Simulation summary

| compound | symmetry | case | functional | result |
|---|---|---|---|---|
| BeZn6S4Te3 | Cm | neutral vacancy on the Te sublattice (next to 2 Be and 2 Zn), 28-atom cell, from the pure elements | r²SCAN | energy of formation 3.36 eV |
| CuCdHgAlS4 | I-4 | - | HSEsol | direction-averaged hole mass mh (harmonic mean) 0.483 mₑ |
| W2Mo3S10 | Cm | sheet, 1 layer | N12 | E_vac − E_VBM 5.67 eV |
| Sc2Zr2Fe2SiGe3 | Cm | - | HSE12s | mean atomic volume 16.5 Å³/atom |